{"formula": "RbHoMgBr6", "sg": "P-31c", "xc": "r2SCAN+rVV10", "remark": "4f levels left out", "calculated least direct gap [eV]": 4.99}
{"formula": "ZrAtBr2", "sg": "Ama2", "xc": "HSE06", "calculated least direct gap [eV]": 0.85}
{"formula": "KPdPuS3", "sg": "Cmcm, orthorhombic", "xc": "HSE06", "calculated least direct gap [eV]": 1.19}
{"formula": "Ga2(SeO4)3", "sg": "R-3, rhombohedral", "xc": "GW (G0W0@r2SCAN)", "calculated least direct gap [eV]": 6.13, "quasiparticle weight at valence top": 0.78, "quasiparticle weight at conduction bottom": 0.83, "calculated band gap with spin-orbit coupling [eV]": 6.10, "calculated least direct gap with spin-orbit coupling [eV]": 6.12}